Simulation summary

orthorhombic InTaO4 (Pbcn, #60) was studied in DFT-r2SCAN, where its O 2p electron count per atom (filled states) equals 4.9 and its band center ε_2p − E_VBM of occupied O states equals -2.31 eV.

SrIr4Bi12 (Im-3) was studied in r²SCAN+rVV10, where its nearest-neighbour Ir–Bi distance equals 2.74 Å and its nearest-neighbour Sr–Bi distance equals 3.63 Å.